Calculations on oxygen vacancy near the a-SiO₂/a-InGaZnO₄ interface (model 2) (5.3 Å into the amorphous SiO2 from interface 2, total charge +1, reaction: among the atoms of Si-H-Si, a step that breaks O-Si and Si-H and forms Si-Si and O-H) with HSE06 (remark: one path at one site in one model; an end point may not be fully relaxed; may include a change elsewhere in the stack; the path dips below its start; the products have a lower arrangement; not checked against measurements) yield an energy change of the reaction (products minus reactants) of 1.29 eV.

Calculations on Si• with Ge, O and Si back bonds near the interface of HfO₂/SiO₂ on Si₀.₇₅Ge₀.₂₅(001) coherently strained to Si (0.6 Å into the Si0.75Ge0.25 from interface 1, the upper (001) face of Si0.75Ge0.25 against SiO2, total charge 0, reaction: Si-H + HF → Si-F + H2) with HISS (remark: one path at one site in one model; not checked against measurements) yield an energy change of the reaction (products minus reactants) of -1.59 eV.

Calculations on an N dangling bond (backed by three Ga) near the interface of Si₃N₄ on the polar faces of GaN (0.8 Å into the GaN from interface 2, the N face, (000-1), of GaN against Si3N4, total charge +1, reaction: N-H + H on an anion → bare N + H2) with HSE06 (remark: one path at one site in one model; the end was held apart, and is no minimum; a lower spin state wasn't relaxed; not checked against measurements) yield an energy change of the reaction (products minus reactants) of 5.76 eV.

With r2SCAN, we obtain for regular Zn-O bond near the a-HfO₂/a-InGaZnO₄ interface (0.4 Å into the amorphous HfO2 from interface 1, total charge 0, reaction: among the atoms of Zn-O + HF, a step that breaks Ga-O, Ga-O, Zn-O, Zn-O, O-H, Hf-O and Hf-O and forms Zn-O, O-H and Hf-O) (remark: one path at one site in one model; not checked against measurements) an energy change of the reaction (products minus reactants) of -0.17 eV.

With HISS, we obtain for near-interface V_O in a HfO₂/SiO₂/Si(001) heterostructure (2.6 Å into the amorphous SiO2 from interface 1, the upper (001) face of Si against SiO2, total charge 0, reaction: among the atoms of Si-Si + HF, a step that breaks F-H and forms Hf-O, O-Hf, Si-H and Si-F) (remark: one path at one site in one model; the reactants have a lower arrangement; not checked against measurements) an energy change of the reaction (products minus reactants) of -4.04 eV.

With r2SCAN+rVV10, we obtain for an N(Si)2 dangling-bond defect near the Si(001)/Si₃N₄ interface (1.6 Å into the amorphous Si3N4 from interface 1, total charge 0, reaction: N-H + H′2 → N-H′ + HH′) (remark: one path at one site in one model; not checked against measurements) an energy change of the reaction (products minus reactants) of 0.00 eV.

With HSE06, we obtain for an As dangling bond, one As, one Ga and one In backbond, near the Al₂O₃/In₀.₅Ga₀.₅As(001) interface with As-terminated In₀.₅Ga₀.₅As (1.4 Å into the In0.5Ga0.5As from interface 2, the lower As-terminated (001) face of In0.5Ga0.5As against Al2O3, total charge +1, reaction: As-H + H in a bond of the channel → bare As + H2) (remark: one path at one site in one model; the bonds that change differ from those named; an end point may not be fully relaxed; the path dips below its end; the reactants have a lower arrangement; the products have a lower arrangement; not checked against measurements) an energy change of the reaction (products minus reactants) of 0.66 eV.

With r2SCAN, we obtain for Si dangling bond with two Si and one O back bonds near the Si(001)/Al₂O₃ interface (0.6 Å into the Si from interface 1, the upper (001) face of Si against Al2O3, total charge 0, reaction: Si• + HCl → Si-Cl + H) (remark: one path at one site in one model; the released atom ends up bonded, not free; the products have a lower arrangement; not checked against measurements) an energy change of the reaction (products minus reactants) of -0.85 eV.

Calculations on a threefold-coordinated Si atom with one dangling bond and three C neighbours, near the interface between Al₂O₃ and 4H-SiC(0001) (0.8 Å into the 4H-SiC from interface 1, the Si face, (0001), of 4H-SiC against Al2O3, total charge 0, reaction: Si• + H2O → Si-OH + H) with HSE06 (remark: one path at one site in one model; an end point may not be fully relaxed; the path dips below its end; not checked against measurements) yield an energy change of the reaction (products minus reactants) of -0.38 eV.

Calculations on an N dangling bond (backed by two Si and one Al) near the interface of Si3N4 on the polar faces of Al0.25Ga0.75N (1.2 Å into the amorphous Si3N4 from interface 1, the metal face, (0001), of Al0.25Ga0.75N against Si3N4, total charge 0, reaction: N-H + H′2 → N-H′ + HH′) with HSE06 (remark: one path at one site in one model; an end point may not be fully relaxed; the path dips below its end; not checked against measurements) yield an energy change of the reaction (products minus reactants) of 0.00 eV.

Calculations on O-vacancy defect near the interface between Si₄O₅N₂ and Si(001) (0.8 Å into the amorphous Si4O5N2 from interface 1, total charge +1, reaction: among the atoms of Si-H-Si, a step that breaks Si-H and forms N-H) with HISS (remark: one path at one site in one model; not checked against measurements) yield an energy change of the reaction (products minus reactants) of 1.57 eV.

With HSE06, we obtain for a trivalent carbon defect bonded to three silicon atoms near the interface of SiO₂ on the polar faces of 4H-SiC (0.8 Å into the 4H-SiC from interface 2, the C face, (000-1), of 4H-SiC against SiO2, total charge 0, reaction: C-H + H2O → C-OH + H2) (remark: one path at one site in one model; an end point may not be fully relaxed; the path dips below its end; not checked against measurements) an energy change of the reaction (products minus reactants) of 2.33 eV.

Calculations on near-interfacial V_O in an amorphous Al₂O₃/InGaZnO₄ bilayer, both layers amorphous (1.4 Å into the amorphous Al2O3 from interface 2, total charge +1, reaction: H in the O vacancy → the vacancy + H on a nearby anion) with HISS (remark: one path at one site in one model; may include a change elsewhere in the stack; the products have a lower arrangement; not checked against measurements) yield an energy change of the reaction (products minus reactants) of 1.32 eV.

Calculations on a Si dangling bond (backed by two Si and one O) near the interface of SiO2 on Si(001) (model 3) (0.7 Å into the Si from interface 2, total charge 0, reaction: Si• + HF → Si-F + H) with RPBE (remark: one path at one site in one model; the released atom ends up bonded, not free; not checked against measurements) yield an energy change of the reaction (products minus reactants) of -0.81 eV.

Calculations on an O vacancy near the interface of amorphous HfO2 on amorphous InGa3Zn2O8 (1.7 Å into the amorphous InGa3Zn2O8 from interface 2, total charge +1, reaction: H in the O vacancy → the vacancy + H on a nearby anion) with HSE06 (remark: one path at one site in one model; not checked against measurements) yield an energy change of the reaction (products minus reactants) of -0.35 eV.

Calculations on a regular O atom near the interface of amorphous Al₂O₃ on cubic bixbyite (Ia3̄) In₂O₃(001) (1.9 Å into the amorphous Al2O3 from interface 1, total charge +1, reaction: O-H → H on another O, sought towards the channel's middle) with HISS (remark: one path at one site in one model; the reactants have a lower arrangement; the products have a lower arrangement; not checked against measurements) yield an energy change of the reaction (products minus reactants) of -0.31 eV.

With r2SCAN, we obtain for near-interfacial V_O in an amorphous HfO₂/In₃GaZn₂O₈ bilayer, both layers amorphous (0.0 Å into the amorphous HfO2 from interface 2, total charge +1, reaction: H in the O vacancy → the vacancy + H on a nearby anion) (remark: one path at one site in one model; the reactants have a lower arrangement; the products have a lower arrangement; not checked against measurements) an energy change of the reaction (products minus reactants) of 1.20 eV.

With HISS, we obtain for an N dangling bond (backed by three Ga) near the interface of SiO2 on the polar faces of GaN (0.9 Å into the GaN from interface 2, the N face, (000-1), of GaN against SiO2, total charge 0, reaction: N• + H2 → N-H + H) (remark: one path at one site in one model; not checked against measurements) an energy change of the reaction (products minus reactants) of -0.48 eV.

With r2SCAN+rVV10, we obtain for regular Al-O bond near the a-Al₂O₃/a-In₃GaZn₂O₈ interface (0.0 Å into the amorphous Al2O3 from interface 1, total charge 0, reaction: among the atoms of Al-O + HF, a step that breaks Zn-O, Zn-O, O-H, O-Al and Al-O and forms Ga-O, Zn-O, Zn-O, Zn-O, O-H and Al-O) (remark: one path at one site in one model; may include a change elsewhere in the stack; not checked against measurements) an energy change of the reaction (products minus reactants) of -0.19 eV.

Calculations on a regular Si-O bond near the interface of amorphous HfO2 on amorphous SiO2 (1.3 Å into the amorphous SiO2 from interface 1, total charge 0, reaction: Si-O + HF → Si-F + H-O) with r2SCAN+rVV10 (remark: one path at one site in one model; an end point may not be fully relaxed; the path dips below its start; not checked against measurements) yield an energy change of the reaction (products minus reactants) of 1.17 eV.

With r2SCAN+rVV10, we obtain for a regular Al-O bond near the interface of Al2O3 on GaN(0001) (1.6 Å into the amorphous Al2O3 from interface 1, the Ga face, (0001), of GaN against Al2O3, total charge 0, reaction: among the atoms of Al-O + H2, a step that breaks Ga-O, O-Al and H-H and forms Ga-H and O-H) (remark: one path at one site in one model; not checked against measurements) an energy change of the reaction (products minus reactants) of 0.51 eV.

Calculations on near-interfacial V_O in an amorphous ZrO₂/SiO₂ bilayer, both layers amorphous (1.2 Å into the amorphous ZrO2 from interface 1, total charge +2, reaction: H in the O vacancy + H on a nearby anion → the vacancy + H2) with HSE06 (remark: one path at one site in one model; an end point may not be fully relaxed; not checked against measurements) yield an energy change of the reaction (products minus reactants) of -0.58 eV.

Calculations on an As DB (neighbors: 2 Ga, 1 Al) near the Al₂O₃/GaAs(001) interface (As-terminated GaAs) (1.0 Å into the GaAs from interface 2, the lower As-terminated (001) face of GaAs against Al2O3, total charge 0, reaction: As• + H2O → As-OH + H) with r2SCAN+rVV10 (remark: one path at one site in one model; the released atom ends up bonded, not free; an end point may not be fully relaxed; the path dips below its start; the reactants have a lower arrangement; the products have a lower arrangement; not checked against measurements) yield an energy change of the reaction (products minus reactants) of 1.05 eV.

With r2SCAN+rVV10, we obtain for a regular Al-O bond near the interface of Al2O3 on Al0.25Ga0.75N(0001) (1.6 Å into the amorphous Al2O3 from interface 1, the Ga face, (0001), of Al0.25Ga0.75N against Al2O3, total charge 0, reaction: among the atoms of Al-O + H2O, a step that breaks Ga-O, O-Al, O-Al, Al-O and O-H and forms Ga-O, Al-O, O-H, O-Al, Al-O, Al-O and Al-O) (remark: one path at one site in one model; not checked against measurements) an energy change of the reaction (products minus reactants) of -0.65 eV.

With HSE06, we obtain for an O vacancy near the interface of amorphous HfO2 on amorphous InGaZn4O7 (6.6 Å into the amorphous InGaZn4O7 from interface 2, total charge +1, reaction: H in the O vacancy → the vacancy + H on a nearby anion) (remark: one path at one site in one model; an end point may not be fully relaxed; the path dips below its start; the products have a lower arrangement; not checked against measurements) an energy change of the reaction (products minus reactants) of 0.22 eV.

With r2SCAN+rVV10, we obtain for Ge dangling bond with two Ge and one O back bonds near the Ge(001)/Al₂O₃ interface (0.3 Å into the Ge from interface 2, the lower (001) face of Ge against Al2O3, total charge 0, reaction: Ge• + H2 → Ge-H + H) (remark: one path at one site in one model; the released atom ends up bonded, not free; an end point may not be fully relaxed; the path dips below its start; not checked against measurements) an energy change of the reaction (products minus reactants) of 0.30 eV.